DFT results

A substrate-free layer, 0.67 nm thick, parallel to the (100) plane of trimolybdenum silicide (Pm-3n) (5-layer slab, Mo/Si-terminated on both sides, transport along the lower-conductivity in-plane <100> direction at 300 K) was studied in RPBE on rescaled r2SCAN geometries (remark: not checked against measurements), where its ballistic conductance per unit width at E − E_F = -0.2 eV equals 6.47 G₀/nm, its ballistic conductance per unit width at E − E_F = -0.1 eV equals 6.87 G₀/nm, its ballistic conductance per unit width at E − E_F = +0.1 eV equals 7.19 G₀/nm and its ballistic conductance per unit width at E − E_F = +0.2 eV equals 7.74 G₀/nm.

Within PBEsol on rescaled r2SCAN geometries, a substrate-free layer, 0.42 nm thick, parallel to the (110) plane of AlIr (Pm-3m) (2 ML, T = 300 K, I ∥ [001]) (remark: not checked against measurements) is found to have a ballistic conductance per unit width at E − E_F = -0.2 eV of 6.42 G₀/nm, a ballistic conductance per unit width at E − E_F = -0.1 eV of 6.19 G₀/nm, a ballistic conductance per unit width at E − E_F = +0.1 eV of 5.44 G₀/nm and a ballistic conductance per unit width at E − E_F = +0.2 eV of 5.30 G₀/nm.

Within RPBE on rescaled r2SCAN geometries, a substrate-free layer, 1.16 nm thick, parallel to the (100) plane of iridium (Fm-3m) (6 atomic layers thick, top surface covered by an ordered fluorine overlayer at 6.7 atoms nm⁻², T = 300 K, current ∥ [001]) (remark: not checked against measurements) is found to have a ballistic conductance per unit width at E − E_F = -0.2 eV of 21.2 G₀/nm, a ballistic conductance per unit width at E − E_F = -0.1 eV of 20.0 G₀/nm, a ballistic conductance per unit width at E − E_F = +0.1 eV of 19.1 G₀/nm and a ballistic conductance per unit width at E − E_F = +0.2 eV of 18.2 G₀/nm.

Within DFT-r2SCAN, a substrate-free layer, 4.01 nm thick, parallel to the (110) plane of molybdenum (Im-3m) (18 ML, T = 300 K, I ∥ [1-1-1]) (remark: not checked against measurements) is found to have a ballistic conductance per unit width of 63.2 G₀/nm, a ballistic Landauer conductance per cross-sectional area G/A of 1.22 ×10¹⁵ S/m², an area-normalized ballistic conductance relative to bulk of 1.01 and a (σ/τ)/(σ/τ)_bulk at equal constant τ of 0.913.

Within RPBE on rescaled r2SCAN geometries, a substrate-free layer, 0.75 nm thick, parallel to the (110) plane of cobalt disilicide (Fm-3m) (4 atomic layers thick, top surface covered by an ordered chlorine overlayer at 5 atoms nm⁻², T = 300 K, current ∥ [001]) (remark: not checked against measurements) is found to have a ballistic conductance per unit width of 3.58 G₀/nm, a ballistic Landauer conductance per cross-sectional area G/A of 0.364 ×10¹⁵ S/m², an area-normalized ballistic conductance relative to bulk of 0.463, a (σ/τ)/(σ/τ)_bulk at equal constant τ of 0.133 and a G_bal/G_bal,clean along the same crystal direction of 0.561.

Within DFT-r2SCAN, a substrate-free layer, 3.04 nm thick, parallel to the (110) plane of nickel monoaluminide (Pm-3m) (15 atomic layers thick, top surface covered by an ordered fluorine overlayer at 8.6 atoms nm⁻², T = 300 K, current ∥ [1-10]) (remark: not checked against measurements) is found to have a ballistic conductance per unit width at E − E_F = -0.2 eV of 33.2 G₀/nm, a ballistic conductance per unit width at E − E_F = -0.1 eV of 33.2 G₀/nm, a ballistic conductance per unit width at E − E_F = +0.1 eV of 31.8 G₀/nm and a ballistic conductance per unit width at E − E_F = +0.2 eV of 31.9 G₀/nm.

Within PBEsol on rescaled r2SCAN geometries, a free-standing 1.04 nm thick (100) film of RuAl (Pm-3m) (7 atomic layers, both faces Al-terminated, 300 K, current along [010]) (remark: not checked against measurements) is found to have a ballistic conductance per unit width of 10.8 G₀/nm, a ballistic Landauer conductance per cross-sectional area G/A of 0.806 ×10¹⁵ S/m², an area-normalized ballistic conductance relative to bulk of 0.630 and a (σ/τ)/(σ/τ)_bulk at equal constant τ of 0.584.

A substrate-free layer, 0.46 nm thick, parallel to the (112) plane of titanium trialuminide (I4/mmm) (D022 structure, 2 atomic layers, 300 K, current along [1-10]) was studied in DFT-r2SCAN (remark: not checked against measurements; magnetic here, unlike the bulk, perhaps spuriously; functionals differ widely on its moments), where its ballistic conductance per unit width at E − E_F = -0.2 eV equals 1.67 G₀/nm, its ballistic conductance per unit width at E − E_F = -0.1 eV equals 1.65 G₀/nm, its ballistic conductance per unit width at E − E_F = +0.1 eV equals 2.13 G₀/nm and its ballistic conductance per unit width at E − E_F = +0.2 eV equals 2.23 G₀/nm.

Within r2SCAN on rescaled PBEsol geometries, a substrate-free layer, 1.39 nm thick, parallel to the (0001) plane of cobalt metal (P63/mmc) (7 ML, T = 300 K, I ∥ [1-100]) (remark: not checked against measurements) is found to have a ballistic conductance per unit width of 19.5 G₀/nm, a ballistic Landauer conductance per cross-sectional area G/A of 1.08 ×10¹⁵ S/m², an area-normalized ballistic conductance relative to bulk of 1.05, a (σ/τ)/(σ/τ)_bulk at equal constant τ of 1.10 and a G↑/(G↑ + G↓) in the ballistic limit (↑ = majority spin) of 49 %.

A substrate-free layer, 1.21 nm thick, parallel to the (100) plane of niobium monoarsenide (I41md) (7 ML, T = 300 K, I ∥ [010]) was studied in RPBE on rescaled r2SCAN geometries (remark: not checked against measurements; functionals differ widely on its moments; very sensitive to the Fermi level), where its ballistic conductance per unit width equals 3.37 G₀/nm, its ballistic Landauer conductance per cross-sectional area G/A equals 0.214 ×10¹⁵ S/m², its area-normalized ballistic conductance relative to bulk equals 3.99, its (σ/τ)/(σ/τ)_bulk at equal constant τ equals 1.68 and its G↑/(G↑ + G↓) in the ballistic limit (↑ = majority spin) equals 47 %.

A substrate-free layer, 0.76 nm thick, parallel to the (100) plane of metallic rhodium (Fm-3m) (4 atomic layers thick, top surface covered by an ordered chlorine overlayer at 6.9 atoms nm⁻², T = 300 K, current ∥ [001]) was studied in DFT-r2SCAN (remark: not checked against measurements), where its ballistic conductance per unit width at E − E_F = -0.2 eV equals 17.0 G₀/nm, its ballistic conductance per unit width at E − E_F = -0.1 eV equals 16.0 G₀/nm, its ballistic conductance per unit width at E − E_F = +0.1 eV equals 13.6 G₀/nm and its ballistic conductance per unit width at E − E_F = +0.2 eV equals 13.2 G₀/nm.

A substrate-free layer, 0.57 nm thick, parallel to the (110) plane of copper dialuminide (I4/mcm) (5 atomic planes, both surfaces truncated at the Al plane 1.35 Å above the next Al plane, ordered array of 4.9 H adatoms per nm² on the upper surface, current in the [1-1-1] direction at 300 K) was studied in RPBE on rescaled r2SCAN geometries (remark: not checked against measurements), where its ballistic conductance per unit width at E − E_F = -0.2 eV equals 4.75 G₀/nm, its ballistic conductance per unit width at E − E_F = -0.1 eV equals 5.84 G₀/nm, its ballistic conductance per unit width at E − E_F = +0.1 eV equals 5.27 G₀/nm and its ballistic conductance per unit width at E − E_F = +0.2 eV equals 4.26 G₀/nm.

A substrate-free layer, 1.86 nm thick, parallel to the (111) plane of nickel disilicide (Fm-3m) (slab of 18 atomic planes cleaved to leave Si 0.78 Å above the underlying Ni plane on each face, conduction along [1-21] at 300 K) was studied in DFT-r2SCAN (remark: not checked against measurements), where its ballistic conductance per unit width at E − E_F = -0.2 eV equals 10.1 G₀/nm, its ballistic conductance per unit width at E − E_F = -0.1 eV equals 11.5 G₀/nm, its ballistic conductance per unit width at E − E_F = +0.1 eV equals 12.1 G₀/nm and its ballistic conductance per unit width at E − E_F = +0.2 eV equals 13.2 G₀/nm.

A substrate-free layer, 1.89 nm thick, parallel to the (111) plane of scandium trialuminide (Pm-3m) (8 ML, T = 300 K, I ∥ [10-1]) was studied in DFT-r2SCAN (remark: not checked against measurements), where its ballistic conductance per unit width equals 9.38 G₀/nm, its ballistic Landauer conductance per cross-sectional area G/A equals 0.385 ×10¹⁵ S/m², its area-normalized ballistic conductance relative to bulk equals 0.674 and its (σ/τ)/(σ/τ)_bulk at equal constant τ equals 0.378.

Within PBEsol + non-self-consistent spin-orbit coupling on rescaled r2SCAN geometries, a substrate-free layer, 1.82 nm thick, parallel to the (110) plane of tungsten silicide (I4/mmm) (8 ML, T = 300 K, I ∥ [1-10]) (remark: not checked against measurements) is found to have a ballistic conductance per unit width of 7.96 G₀/nm, a ballistic Landauer conductance per cross-sectional area G/A of 0.340 ×10¹⁵ S/m², an area-normalized ballistic conductance relative to bulk of 2.57 and a (σ/τ)/(σ/τ)_bulk at equal constant τ of 1.07.

Within r2SCAN on rescaled PBEsol geometries, a free-standing 0.9 nm thick (111) film of Pt (Fm-3m) (4 atomic layers, 300 K, current along [10-1]) (remark: not checked against measurements) is found to have a ballistic conductance per unit width of 21.8 G₀/nm, a ballistic Landauer conductance per cross-sectional area G/A of 1.86 ×10¹⁵ S/m², an area-normalized ballistic conductance relative to bulk of 0.913 and a (σ/τ)/(σ/τ)_bulk at equal constant τ of 0.776.

Within DFT-r2SCAN, a free-standing 0.94 nm thick (110) film of Nb (Im-3m) (4 atomic layers, 300 K, current along [001]) (remark: not checked against measurements) is found to have a ballistic conductance per unit width of 19.9 G₀/nm, a ballistic Landauer conductance per cross-sectional area G/A of 1.64 ×10¹⁵ S/m², an area-normalized ballistic conductance relative to bulk of 0.859 and a (σ/τ)/(σ/τ)_bulk at equal constant τ of 0.801.

Within DFT-r2SCAN, a substrate-free layer, 1.95 nm thick, parallel to the (001) plane of moly disilicide (I4/mmm) (slab of 15 atomic planes cleaved to leave Si 1.29 Å above the underlying Mo plane on each face, conduction along [110] at 300 K) (remark: not checked against measurements) is found to have a ballistic conductance per unit width of 4.99 G₀/nm, a ballistic Landauer conductance per cross-sectional area G/A of 0.198 ×10¹⁵ S/m², an area-normalized ballistic conductance relative to bulk of 1.76 and a (σ/τ)/(σ/τ)_bulk at equal constant τ of 1.64.

A substrate-free layer, 0.67 nm thick, parallel to the (110) plane of wolfram (Im-3m) (3 atomic layers thick, top surface covered by an ordered oxygen overlayer at 7 atoms nm⁻², T = 300 K, current ∥ [1-1-1]) was studied in PBEsol + non-self-consistent spin-orbit coupling on rescaled r2SCAN geometries (remark: not checked against measurements), where its ballistic conductance per unit width at E − E_F = -0.2 eV equals 7.82 G₀/nm, its ballistic conductance per unit width at E − E_F = -0.1 eV equals 7.49 G₀/nm, its ballistic conductance per unit width at E − E_F = +0.1 eV equals 8.34 G₀/nm and its ballistic conductance per unit width at E − E_F = +0.2 eV equals 8.86 G₀/nm.

A substrate-free layer, 0.86 nm thick, parallel to the (0001) plane of osmium (P63/mmc) (4 ML, T = 300 K, I ∥ [11-20]) was studied in DFT-r2SCAN (remark: not checked against measurements), where its ballistic conductance per unit width at E − E_F = -0.2 eV equals 16.9 G₀/nm, its ballistic conductance per unit width at E − E_F = -0.1 eV equals 16.2 G₀/nm, its ballistic conductance per unit width at E − E_F = +0.1 eV equals 16.4 G₀/nm and its ballistic conductance per unit width at E − E_F = +0.2 eV equals 18.0 G₀/nm.

Within RPBE on rescaled r2SCAN geometries, a substrate-free layer, 1.22 nm thick, parallel to the (100) plane of AlPt (P213) (10 atomic layers, both surfaces Al/Pt-terminated and cut 0.92 Å above the next Al/Pt plane, T = 300 K, transport along the lower-conductivity in-plane <100> direction) (remark: not checked against measurements) is found to have a ballistic conductance per unit width of 5.10 G₀/nm, a ballistic Landauer conductance per cross-sectional area G/A of 0.320 ×10¹⁵ S/m², an area-normalized ballistic conductance relative to bulk of 1.38 and a (σ/τ)/(σ/τ)_bulk at equal constant τ of 1.40.

Within PBEsol on rescaled r2SCAN geometries, a free-standing 0.5 nm thick (001) film of TiSi (Pnma) (8 atomic layers, both faces Si/Ti-terminated and cut 1.13 Å above the next Si/Ti layer, 300 K, current along [010]) (remark: not checked against measurements) is found to have a ballistic conductance per unit width at E − E_F = -0.2 eV of 4.20 G₀/nm, a ballistic conductance per unit width at E − E_F = -0.1 eV of 4.84 G₀/nm, a ballistic conductance per unit width at E − E_F = +0.1 eV of 4.94 G₀/nm and a ballistic conductance per unit width at E − E_F = +0.2 eV of 4.52 G₀/nm.

A substrate-free layer, 1.15 nm thick, parallel to the (111) plane of aluminium (Fm-3m) (5 atomic layers thick, top surface covered by an ordered hydrogen overlayer at 7.3 atoms nm⁻², T = 300 K, current ∥ [10-1]) was studied in PBEsol on rescaled r2SCAN geometries (remark: not checked against measurements), where its ballistic conductance per unit width equals 15.6 G₀/nm, its ballistic Landauer conductance per cross-sectional area G/A equals 1.04 ×10¹⁵ S/m², its area-normalized ballistic conductance relative to bulk equals 0.717, its (σ/τ)/(σ/τ)_bulk at equal constant τ equals 0.481 and its G_bal/G_bal,clean along the same crystal direction equals 0.761.

Within PBEsol on rescaled r2SCAN geometries, a free-standing 0.64 nm thick (0001) film of Ru (P63/mmc) (3 atomic layers, with 7.9 F atoms/nm² adsorbed in an ordered layer on the top face, 300 K, current along [11-20]) (remark: not checked against measurements) is found to have a ballistic conductance per unit width at E − E_F = -0.2 eV of 11.5 G₀/nm, a ballistic conductance per unit width at E − E_F = -0.1 eV of 11.7 G₀/nm, a ballistic conductance per unit width at E − E_F = +0.1 eV of 11.9 G₀/nm and a ballistic conductance per unit width at E − E_F = +0.2 eV of 11.9 G₀/nm.

Within PBEsol on rescaled r2SCAN geometries, a free-standing 1.19 nm thick (111) film of Ag (Fm-3m) (5 atomic layers, 300 K, current along [10-1]) (remark: not checked against measurements) is found to have a ballistic conductance per unit width at E − E_F = -0.2 eV of 14.0 G₀/nm, a ballistic conductance per unit width at E − E_F = -0.1 eV of 14.0 G₀/nm, a ballistic conductance per unit width at E − E_F = +0.1 eV of 14.2 G₀/nm and a ballistic conductance per unit width at E − E_F = +0.2 eV of 14.4 G₀/nm.

Within PBEsol on rescaled r2SCAN geometries, a substrate-free layer, 1.83 nm thick, parallel to the (100) plane of zirconium(III) nitride (Fm-3m) (8 ML, T = 300 K, I ∥ [001]) (remark: not checked against measurements) is found to have a ballistic conductance per unit width of 22.6 G₀/nm, a ballistic Landauer conductance per cross-sectional area G/A of 0.962 ×10¹⁵ S/m², an area-normalized ballistic conductance relative to bulk of 0.909 and a (σ/τ)/(σ/τ)_bulk at equal constant τ of 0.831.

Within PBEsol on rescaled r2SCAN geometries, a substrate-free layer, 0.42 nm thick, parallel to the (100) plane of titanium(III) nitride (Fm-3m) (2 ML, T = 300 K, I ∥ [001]) (remark: not checked against measurements) is found to have a ballistic conductance per unit width at E − E_F = -0.2 eV of 6.45 G₀/nm, a ballistic conductance per unit width at E − E_F = -0.1 eV of 6.13 G₀/nm, a ballistic conductance per unit width at E − E_F = +0.1 eV of 8.23 G₀/nm and a ballistic conductance per unit width at E − E_F = +0.2 eV of 9.22 G₀/nm.

A substrate-free layer, 1.07 nm thick, parallel to the (001) plane of titanium disilicide (Fddd) (a < b < c setting, 5 atomic layers thick, ordered N adlayer on the top surface at 5.1 atoms/nm², T = 300 K, transport along [100]) was studied in PBEsol on rescaled r2SCAN geometries (remark: not checked against measurements), where its ballistic conductance per unit width equals 5.64 G₀/nm, its ballistic Landauer conductance per cross-sectional area G/A equals 0.412 ×10¹⁵ S/m², its area-normalized ballistic conductance relative to bulk equals 0.613 and its (σ/τ)/(σ/τ)_bulk at equal constant τ equals 0.347.

Within RPBE on rescaled r2SCAN geometries, a substrate-free layer, 1.12 nm thick, parallel to the (111) plane of rhodium aluminide (Pm-3m) (thickness 13 atomic layers, two Al-terminated surfaces, T = 300 K, I ∥ [1-21]) (remark: not checked against measurements) is found to have a ballistic conductance per unit width at E − E_F = -0.2 eV of 8.30 G₀/nm, a ballistic conductance per unit width at E − E_F = -0.1 eV of 8.38 G₀/nm, a ballistic conductance per unit width at E − E_F = +0.1 eV of 7.32 G₀/nm and a ballistic conductance per unit width at E − E_F = +0.2 eV of 5.38 G₀/nm.

A substrate-free layer, 0.23 nm thick, parallel to the (111) plane of titanium monoaluminide (P4/mmm) (orientations relative to the four-atom cell axes, thickness of 1 atomic plane, conduction along [11-2] at 300 K) was studied in RPBE on rescaled r2SCAN geometries (remark: not checked against measurements), where its ballistic conductance per unit width at E − E_F = -0.2 eV equals 2.41 G₀/nm, its ballistic conductance per unit width at E − E_F = -0.1 eV equals 1.91 G₀/nm, its ballistic conductance per unit width at E − E_F = +0.1 eV equals 2.46 G₀/nm and its ballistic conductance per unit width at E − E_F = +0.2 eV equals 2.79 G₀/nm.

A substrate-free layer, 0.44 nm thick, parallel to the (100) plane of cobalt monosilicide (P213) (8 atomic layers, both surfaces Co/Si-terminated and cut 0.87 Å above the next Co/Si plane, T = 300 K, transport along the lower-conductivity in-plane <100> direction) was studied in DFT-r2SCAN (remark: not checked against measurements; the relaxation wasn't fully converged; magnetic here, unlike the bulk, perhaps spuriously; functionals differ widely on its moments), where its ballistic conductance per unit width equals 2.15 G₀/nm, its ballistic Landauer conductance per cross-sectional area G/A equals 0.381 ×10¹⁵ S/m², its area-normalized ballistic conductance relative to bulk equals 5.79, its (σ/τ)/(σ/τ)_bulk at equal constant τ equals 8.54 and its G↑/(G↑ + G↓) in the ballistic limit (↑ = majority spin) equals 42 %.

A free-standing 1.24 nm thick (111) film of Cu (Fm-3m) (6 atomic layers, with 9 H atoms/nm² adsorbed in an ordered layer on the top face, 300 K, current along [10-1]) was studied in RPBE on rescaled r2SCAN geometries (remark: not checked against measurements), where its ballistic conductance per unit width equals 12.5 G₀/nm, its ballistic Landauer conductance per cross-sectional area G/A equals 0.762 ×10¹⁵ S/m², its area-normalized ballistic conductance relative to bulk equals 0.681, its (σ/τ)/(σ/τ)_bulk at equal constant τ equals 0.480 and its G_bal/G_bal,clean along the same crystal direction equals 0.667.